DFT results

As₄Cd₂Ge (Pnma), Cᵢ by the study of a defect (r2SCAN, against HSE06's band edges) -> defect's formation energy in mid-gap, under the growth that favours it 4.12 eV, interstitial's formation energy in mid-gap, from its element 4.12 eV
Ba₂O₅Y₂ (C2/m), Li_{Y} by the study of a defect (r2SCAN, against HSE06's band edges, with one trapped carrier's self-interaction removed) -> defect's formation energy in mid-gap, under the growth that favours it 0.55 eV
orthorhombic CaZrO3 (Pnma), interstitial Cl by the study of a defect (r2SCAN, against HSE06's band edges) -> defect's formation energy in mid-gap, under the growth that favours it 4.09 eV, interstitial's formation energy in mid-gap, from its element 2.79 eV
C2S2F4 (Pbca), Al on C's site by the study of a defect (r2SCAN+rVV10, against HSE06's band edges) -> defect's formation energy in mid-gap, under the growth that favours it 2.59 eV, defect's formation energy in mid-gap on its cheapest site, under the growth that favours it 2.59 eV
3R-MoSe2 (R3m), interstitial Ni by the study of a defect (r2SCAN+rVV10, against HSE06's band edges) -> defect's formation energy in mid-gap, under the growth that favours it 0.88 eV, interstitial's formation energy in mid-gap, from its element 0.88 eV
FeGeSi₃₀ (P1), Hᵢ by the study of a defect (r2SCAN, against HSE06's band edges) -> defect's formation energy in mid-gap, under the growth that favours it 0.63 eV
C₆H₄B₂N₂SeCl₆ (C2/c), Be_{B} by the study of a defect (r2SCAN+rVV10, against HSE06's band edges) -> defect's formation energy in mid-gap, under the growth that favours it 1.36 eV
O₄SnZr (Cmmm), Pᵢ by the study of a defect (r2SCAN, against HSE06's band edges) -> defect's formation energy in mid-gap, under the growth that favours it 1.60 eV, interstitial's formation energy in mid-gap, from its element -0.24 eV
K₂Se₂Sn (P2₁/c), Cu_{Sn} by the study of a defect (r2SCAN+rVV10, against HSE06's band edges, with one trapped carrier's self-interaction removed) -> defect's formation energy in mid-gap, under the growth that favours it 0.69 eV, defect's formation energy in mid-gap on its cheapest site, under the growth that favours it 0.69 eV
O₈Ti₃Zn₂ (P6₃mc), Coᵢ by the study of a defect (r2SCAN, against HSE06's band edges) -> defect's formation energy in mid-gap, under the growth that favours it -0.87 eV, interstitial's formation energy in mid-gap, from its element -0.87 eV
FeSi-type RuSi (P2₁3), Feᵢ by the study of a defect (r2SCAN, against HSE06's band edges) -> defect's formation energy in mid-gap, under the growth that favours it 4.22 eV, interstitial's formation energy in mid-gap, from its element 4.18 eV
AsS₆Sb₃ (Pmc2₁), Ge_{As} by the study of a defect (r2SCAN+rVV10, against HSE06's band edges) -> defect's formation energy in mid-gap, under the growth that favours it 0.53 eV
beta-Al₂O₅Ti, Cr_{Al} by the study of a defect (r2SCAN, against HSE06's band edges) -> defect's formation energy in mid-gap, under the growth that favours it 0.24 eV, defect's formation energy in mid-gap on its cheapest site, under the growth that favours it 0.24 eV
INdS (R-3m), Hᵢ by the study of a defect (r2SCAN+rVV10, against HSE06's band edges) -> defect's formation energy in mid-gap, under the growth that favours it 1.75 eV
In₂Se₄Te (I4/m), Ta_{Te} by the study of a defect (r2SCAN+rVV10, against HSE06's band edges) -> defect's formation energy in mid-gap, under the growth that favours it 4.20 eV
CuGaSeTe (I2₁2₁2₁), Sb_{Te} by the study of a defect (r2SCAN+rVV10, against HSE06's band edges) -> defect's formation energy in mid-gap, under the growth that favours it 0.67 eV
Nd3Se2I5 (Pnma), interstitial H by the study of a defect (r2SCAN+rVV10, against HSE06's band edges) -> defect's formation energy in mid-gap, under the growth that favours it 1.85 eV
wurtzite AsIn (P6₃mc), Caᵢ by the study of a defect (r2SCAN+rVV10, against HSE06's band edges) -> defect's formation energy in mid-gap, under the growth that favours it 0.82 eV, interstitial's formation energy in mid-gap, from its element -1.63 eV
4H-CSi, Hg_{Si} by the study of a defect (r2SCAN, against HSE06's band edges) -> defect's formation energy in mid-gap, under the growth that favours it 6.24 eV, defect's formation energy in mid-gap on its cheapest site, under the growth that favours it 6.24 eV
ordered MgSe₀.₇₅S₀.₂₅ (R3m), Pᵢ by the study of a defect (r2SCAN+rVV10, against HSE06's band edges) -> defect's formation energy in mid-gap, under the growth that favours it 2.79 eV, interstitial's formation energy in mid-gap, from its element 2.79 eV
MgHgSeS (R3m), Cu on Mg's site by the study of a defect (r2SCAN+rVV10, against HSE06's band edges, with one trapped carrier's self-interaction removed) -> defect's formation energy in mid-gap, under the growth that favours it 0.25 eV
Ag₂CdSSe₃Sn (Cm), Sᵢ by the study of a defect (r2SCAN+rVV10, against HSE06's band edges) -> defect's formation energy in mid-gap, under the growth that favours it 1.35 eV, interstitial's formation energy in mid-gap, from its element 1.18 eV
hexagonal BMg₃N₃, Gaᵢ by the study of a defect (r2SCAN, against HSE06's band edges) -> defect's formation energy in mid-gap, under the growth that favours it 2.32 eV, interstitial's formation energy in mid-gap, from its element 2.32 eV
CdHg₂SeTe₂ (Cmc2₁), Gaᵢ by the study of a defect (r2SCAN+rVV10, against HSE06's band edges) -> defect's formation energy in mid-gap, under the growth that favours it 1.10 eV, interstitial's formation energy in mid-gap, from its element 0.38 eV